| crystal | case | method | remark | energy relative to AbC AcA stacking [meV per unit cell] | interlayer separation measured between the facing planes of atoms [Å] | electrostatic potential jump from the vacuum below to the vacuum above [mV] |
|---|---|---|---|---|---|---|
| antiparallel bilayer of H-WTe2 on ZrS2 with its upper layer shifted 5/12 of the cell's long diagonal from AbC CbC stacking | sites lettered from the bottom, anions in capitals, strained to a common lattice, AbC AcA is at 1/3 | r2SCAN+rVV10 | not checked against measurements; rough, as the gap is nearly or fully closed | 12.59 | 3.299 | 448.6 |
| antiparallel bilayer of H-WTe2 on SnS2 midway between AbC AcA and AbC BaB stacking | stacking written from the bottom layer up, anion sites capitalized, lattice mismatch fully accommodated by strain | DFT (LDA) | not checked against measurements; rough, as the gap is nearly or fully closed | 44.31 | 3.203 | 264.9 |